First-principles data

InGaZnO4 quenched into the amorphous state at 3 K ps⁻¹, O atom (bonded to 1 In, 1 Ga and 1 Zn; 3.43 Å from the defect) at an O vacancy (charge +2; the missing O was bonded to 1 In and 1 Ga; nearest metals In at 2.3 Å, Zn at 2.9 Å, Ga at 3.1 Å, In at 3.2 Å and In at 3.3 Å) by HSE06 on r²SCAN geometries (remark: such values missed their lab check; a learned potential made the glass; includes a lasting rearrangement of the glass) => ¹⁷O NMR quadrupolar coupling parameter C_Q 5.98 MHz
a-In–Ga–Zn–O with cation ratio In:Ga:Zn = 2:1:3, O atom (bonded to 1 In and 3 Zn at 1.92 to 2.20 Å), defect-free, quenched sample 4 by LAK on r²SCAN geometries (remark: such values missed their lab check; a learned potential made the glass) => ¹⁷O NMR quadrupolar coupling parameter C_Q 1.78 MHz
amorphous In-Ga oxide (In:Ga = 1:2), O atom (bonded to 4 Ga at 1.88 to 2.08 Å), defect-free, quenched sample 3 by LAK on r²SCAN geometries (remark: such values missed their lab check; a learned potential made the glass) => ¹⁷O NMR quadrupolar coupling parameter C_Q -2.83 MHz
gallium zinc oxide (amorphous, 5 Ga per 1 Zn), O atom (bonded to 3 Ga; 3.35 Å from the defect) at interstitial H (charge -1; as a hydroxyl; nearest metals Ga at 2.3 Å, Ga at 2.3 Å, Zn at 3.0 Å, Ga at 3.0 Å and Ga at 3.1 Å) by LAK on r²SCAN geometries (remark: such values missed their lab check; a learned potential made the glass; the structure isn't a minimum in HSE06; metals trap two of the electrons) => ¹⁷O NMR quadrupolar coupling parameter C_Q 4.76 MHz
amorphous In-Zn oxide (In:Zn = 1:5), O atom (bonded to 4 Zn; 3.02 Å from the defect) at an O vacancy (charge +2; the missing O was bonded to 2 In and 2 Zn; nearest metals Zn at 2.3 Å, Zn at 2.4 Å, In at 2.4 Å, In at 2.7 Å and Zn at 2.9 Å) by LAK on r²SCAN geometries (remark: such values missed their lab check; a learned potential made the glass) => ¹⁷O NMR quadrupolar coupling parameter C_Q 5.08 MHz
a-In–Ga–Zn–O with cation ratio In:Ga:Zn = 3:2:1, O atom (bonded to 1 In and 2 Ga; 1.69 Å from the defect) at interstitial H (charge +1; as a hydroxyl; nearest metals Ga at 2.5 Å, In at 2.6 Å, Ga at 2.6 Å, In at 2.7 Å and In at 2.8 Å) by HSE06 on r²SCAN geometries (remark: such values missed their lab check; a learned potential made the glass) => ¹⁷O NMR quadrupolar coupling parameter C_Q 4.10 MHz
amorphous In-Zn oxide (In:Zn = 1:2), O atom (bonded to 1 In and 3 Zn; 2.85 Å from the defect) at an O vacancy holding one H (charge +1; as H on metal; the missing O was bonded to 1 In and 3 Zn; nearest metals Zn at 1.7 Å, Zn at 2.0 Å, Zn at 2.3 Å, In at 2.8 Å and In at 3.1 Å) by LAK on r²SCAN geometries (remark: such values missed their lab check; a learned potential made the glass; includes a lasting rearrangement of the glass) => ¹⁷O NMR quadrupolar coupling parameter C_Q -1.77 MHz
indium zinc oxide (amorphous, 5 In per 1 Zn), O atom (bonded to 4 In at 2.14 to 2.21 Å), defect-free, quenched sample 6 by LAK on r²SCAN geometries (remark: such values missed their lab check; a learned potential made the glass) => ¹⁷O NMR quadrupolar coupling parameter C_Q 2.05 MHz